Calculated properties

r²SCAN+rVV10 gives polar orthorhombic ZrO2 (space group Pca2_1) with 3.12% of the cations replaced by Lu and 3.12% by Nb (stress-free, one quasi-random Zr30LuNbO64 cell) a Bader charge of Lu (average) of 2.22 e, a Bader charge of Zr (average) of 2.69 e, a Bader charge of Nb (average) of 2.88 e and a Bader charge of O (average) of -1.34 e. RPBE on rescaled r²SCAN geometries predicts that an interstitial oxygen atom paired with a substitutional phosphorus atom on the copper site in copper (Cu) (Fm-3m) (108-site supercell, 1.64 Å apart, sharing no host neighbours, O beside 4 Cu) (remark: not checked against measurements) has a binding energy of the complex (positive if association is favoured) of 0.555 eV. transition-state theory on r²SCAN+rVV10 predicts that HfI4 adsorbed on a full inhibitor layer of bis(dimethylamino)dimethylsilane (bound by SiMe2(NMe2)2 + H* → SiC4H12N* + C2H7N; 2.1 per nm²), less one molecule per cell, on amorphous SiO2 with 4.1 OH per nm² (1.45 nm² cell, gas at 10 Pa) (remark: not checked against measurements; one patch of a glass that a learned potential made; the reference layer relaxed to a lower form; the slab has a lower form; with estimated vibrations) has a log10 of the equilibrium fractional coverage by the intact molecule at 250 °C, ignoring reactions of -6.1. ωB97M-V/SMD//B3LYP-D4 predicts that hydrolytic Si–O bond scission of Si(OH)F2-OH by H3O⁺ in aqueous acid (3 further explicit waters, etchant at 1 mol/L, associative path) (remark: this method missed its lab check; probably too high, as the hydronium must stay beside the bond) has an electronic energy of the pre-reaction complex with respect to the separated reactants of -37.6 kJ/mol, an electronic energy of the Si–O bond-forming first transition state with respect to the separated reactants of -15.2 kJ/mol, an electronic energy change from the separated reactants to the first intermediate (adduct) of -22.2 kJ/mol, a ΔE(TS2, H transfer) relative to separated reactants of -11.8 kJ/mol, an electronic energy change on forming the second intermediate (an adduct) from the isolated reactants of -12.5 kJ/mol and a third-step (H transfer) transition-state electronic energy relative to the reactants at infinite separation of -11.6 kJ/mol. r2SCAN gives an O atom (neighbours Ga at 1.86 Å (which has 4 O), Ga at 1.86 Å (3 O), In at 2.18 Å (6 O); 5.42 Å from the defect) at an O vacancy holding one H (charge 0; as H on metal; the missing O was bonded to 2 In and 2 Zn; nearest metals Zn at 1.9 Å, In at 2.1 Å, In at 2.3 Å, Zn at 2.4 Å and Ga at 2.7 Å) in amorphous mixed oxide of indium, gallium and zinc in the atomic proportions 2:1:2 (remark: a learned potential made the glass; it may ionize in a larger cell; this form is never the stable one in HSE06) an integrated s spin density within the atom's PAW sphere of 0.007 electrons and a p component of the local spin magnetization in the PAW sphere of 0.056 electrons. PBEsol on r²SCAN geometries gives glide on (0001) with slip vector 1/3[11-20] in titanium disilicide (TiSi2) (P6_222) (between atomic planes 2.19 Å apart) (remark: not checked against measurements) an unstable stacking energy, atoms relaxed laterally as well as along the fault normal of 1291 mJ/m². r²SCAN ΔSCF predicts that O replacing N neighboring interstitial H in aluminum nitride (AlN) (charge 0, atom: Al with 1 H at 1.69 Å, 3 N at 1.89 to 1.94 Å and 1 O at 2.02 Å, 1.7 Å from the defect) (remark: such values missed their lab check, which had only other elements) has an Al 2p BE shift vs. pristine crystal of 0.42 eV, an Al 2p BE shift due to initial-state effects, relative to the perfect lattice of 0.47 eV and a final-state contribution to the Al 2p core-level shift relative to the perfect crystal of -0.05 eV. PBE0-D3(BJ)//ωB97X-D3(BJ) predicts that the gas-phase dissociative electron attachment e⁻ + SiF3(StBu) → SiF3 + StBu⁻ (remark: not checked against measurements) has a thermodynamic threshold (T = 0 K) of 2.03 eV.